[r²SCAN] polar orthorhombic (Pca21) ZrO2 with Gd on 12.5% of the cation sites, Ti on 6.25% of the cation sites and compensating vacancies on 3.12% of the O sites, stress-free, one quasi-random Zr26Gd4Ti2O62 cell (remark: not checked against measurements; the polar phase is strongly distorted): unit-cell dimension a = 5.256 Å, lattice constant b = 5.128 Å, c lattice parameter = 5.134 Å
[ωB97X-D3(BJ)] gaseous AlMePh⁺, singlet, cation of: methyl(phenyl)aluminium: energy of zero-point vibrations = 3.471 eV
[PBEsol] cubic W [Im-3m, #229], Zr solute substituting for W at the edge dislocation with Burgers vector 1/2⟨111⟩, Burgers vector 1/2⟨111⟩, line along ⟨112⟩, glide plane (110), one defect per 7.7 Å of line: Zr nearest-neighbour distance at the dislocation core = 2.78 Å, Löwdin charge on Zr at the dislocation core = 0.03 e, distance from the dislocation core center to the most stable site = 1.7 Å, percentage excess in Voronoi volume at its preferred site in the pristine core = 16.7 %
[r²SCAN+rVV10//rev-vdW-DF2] cyclo[CH2CH2CH2CHCH]* to cyclo[CH2CH2CHCHCH]* + H* over Ru/Si-terminated CsCl-type RuSi(110) (remark: the same calculation in rev-vdW-DF2 missed its lab check): energy barrier for the surface reaction from the adsorbed initial state = 1.01 eV, saddle-point energy with respect to the gaseous reactant = -0.16 eV